DFT results

According to DFT-PBEsol, a neutral Si-on-Ge antisite (site 4 of 15) in SiGe15 in P3m1 (48-atom cell) has a mean outward shift of the defect site's first shell of neighbours of -0.041 Å and a largest shift of a host atom of 0.043 Å.
At the DFT-PBEsol level, a neutral vacant Rb site (VRb) in orthorhombic Cs-Rb compound Cs$_{2}$Rb in #69 (27-atom supercell) shows a mean outward shift of the defect site's first shell of neighbours of -0.029 Å and a largest shift of a host atom of 0.155 Å.
According to DFT-r2SCAN, a neutral vacant O site (VO) (next to 1 Sn and 1 Zr) in tetragonal Ba$_{2}$ZrSnO$_{6}$ (barium zirconium tin oxide) in #123 (30-atom supercell) has a mean outward shift of the defect site's first shell of neighbours of -0.043 Å and a largest shift of a host atom of 0.299 Å.
According to DFT-PBE, a neutral S-on-P antisite in Nb4C2PS in P-6m2 (under +2.4% of biaxial strain in the (0001) plane, 32-atom cell) has a mean outward shift of the defect site's first shell of neighbours of 0.032 Å and a largest shift of a host atom of 0.034 Å.
According to DFT-r2SCAN, a neutral Zn antisite on the Cu site (ZnCu) (site 3 of 3) in trigonal CuZnO$_{2}$ (copper zinc oxide) in #156 (48-atom supercell) has a mean outward shift of the defect site's first shell of neighbours of 0.017 Å and a largest shift of a host atom of 0.051 Å.
At the PBE+D3(BJ) level, a neutral S antisite on the Se site (SSe) in trigonal ordered TiS$_{1.5}$Se$_{0.5}$ in #156 (24-atom supercell) shows a mean outward shift of the defect site's first shell of neighbours of -0.042 Å and a largest shift of a host atom of 0.112 Å.
At the DFT-PBE level, a neutral vacant In site (VIn) in zincblende indium antimonide in #216 (32-atom supercell) shows a mean outward shift of the defect site's first shell of neighbours of -0.456 Å and a largest shift of a host atom of 0.456 Å.
At the DFT-r2SCAN level, a neutral vacant Ba site (VBa) in rocksalt barium sulfide (32-atom supercell) shows a mean outward shift of the defect site's first shell of neighbours of 0.165 Å and a largest shift of a host atom of 0.165 Å.